DFT results

zinc blende GaAs, point defect Taᵢ, charge +1, spin 1, about C3v symmetry, nucleus: As with 4 Ga at 2.38 to 2.46 Å, 5.08 Å from the atom with the most spin, mean of 3 alike | PBEsol on HSE06 geometries | ⁷⁵As nuclear quadrupole coupling constant: 42.2 MHz | site spin magnetisation (Voronoi-cell integration): 0.011 electrons